{"formula": "NbPt6Ga", "sg": "P4/mmm", "xc": "MACE-MPA-0 (machine-learned potential)", "lowest optical phonon frequency at Γ (imaginary shown as negative) [cm^-1]": 73.77}
{"formula": "Ga₂O₇Si₂", "sg": "Fd3̄m", "xc": "PBEsol", "lowest optical phonon frequency at Γ (imaginary shown as negative) [cm^-1]": -112.5, "ε∞ (isotropic average)": 4.409, "static refractive index n(0) averaged over directions": 2.100, "birefringence (ne − no)": 0.000}
{"formula": "LaLiMgPd₂", "sg": "I4̄m2", "case": "uniaxial ε_[100] = +1.6%, ε⊥ = 0", "xc": "r2SCAN", "lowest optical phonon frequency at Γ (imaginary shown as negative) [cm^-1]": 78.02}
{"formula": "CoF₆W", "sg": "R3̄", "xc": "PET-OMat-S (machine-learned potential)", "lowest optical phonon frequency at Γ (imaginary shown as negative) [cm^-1]": 93.32}